Calculated properties

Crystal & Symmetry & Theory & Result \\
\hline
LuNi2 Laves phase & Fd-3m & r2SCAN & unscreened plasma energy of free electrons 3.38 eV; lowest plasmon 14.38 eV; plasmonic quality −ε1/ε2 at 633 nm 0.18; sunlight absorbed by an opaque piece 38 %; daylight through a 10 nm film 19 %; mean interband ε2 from 800 to 2500 nm 49 \\
ScNi & Pm-3m, no. 221 & r2SCAN & unscreened plasma energy of free electrons 6.59 eV; lowest plasmon 13.39 eV; plasmonic quality −ε1/ε2 at 633 nm 0.15; sunlight absorbed by an opaque piece 41 %; daylight through a 10 nm film 50 %; mean interband ε2 from 800 to 2500 nm 11 \\
BaMgPdAu & R3m, no. 160 & r2SCAN & unscreened plasma energy of free electrons 4.02 eV; least unscreened plasma energy over polarisations 2.67 eV; lowest plasmon 6.86 eV; plasmonic quality −ε1/ε2 at 633 nm 0.66; sunlight absorbed by an opaque piece 41 %; daylight through a 10 nm film 46 % \\
Mg$_{2}$In$_{9}$Bi & P4/mmm, no. 123 & r2SCAN & unscreened plasma energy of free electrons 6.94 eV; least unscreened plasma energy over polarisations 6.21 eV; lowest plasmon 11.28 eV; plasmonic quality −ε1/ε2 at 633 nm 2.0; sunlight absorbed by an opaque piece 12 %; daylight through a 10 nm film 13 % \\